Simulation summary

1. initially bare bixbyite In2O3(111), after replacing 3.4 O per nm² by S, 1.78 nm² cell: rev-vdW-DF2//r2SCAN+rVV10 ΔE_vac vs. the unmodified surface (referenced to the potential deep in the slab) 0.48 eV
2. (2×1)-reconstructed Si(100) carrying one H on every dimer atom and 3.4 adsorbed HCl/nm², 1.18 nm² cell: r2SCAN+rVV10 (remark: a rebuilt layer, which a real surface needn't reach; this method missed its lab check on level shifts) ΔE_vac vs. the unmodified surface (referenced to the potential deep in the slab) 0.50 eV